When diffusion of tin in bulk iridium is calculated with r²SCAN (remark: this method missed its lab check), the vacancy-mediated migration barrier of substitutional Sn on Ir sites, as an Sn–vacancy pair is 2.67 eV.